Calculated properties

| Compound | Symmetry | Method | Result |
|---|---|---|---|
| C₂₁H₁₄BrFO₂S | P1̄, triclinic | HSE06 | calculated direct gap Eg^dir 3.30 eV; calculated Eg (with SOC) 3.30 eV |
| ordered Hg₀.₅Cd₀.₅S | P3m1, trigonal | GW (G0W0@r²SCAN) | calculated direct gap Eg^dir 1.22 eV; quasiparticle renormalization factor Z at the VBM 0.74; quasiparticle residue at the bottom of the conduction band 0.78; calculated Eg (with SOC) 1.19 eV; calculated minimum vertical band gap in the presence of SOC 1.19 eV |
| Cs₂NbI₂Cl₄ | I4/mmm, tetragonal | r²SCAN+rVV10 | calculated direct gap Eg^dir 0.29 eV; calculated Eg (with SOC) 0.14 eV |
| ZrCl₄ | P2/c, monoclinic | HSE06 | calculated direct gap Eg^dir 4.81 eV; calculated Eg (with SOC) 4.77 eV |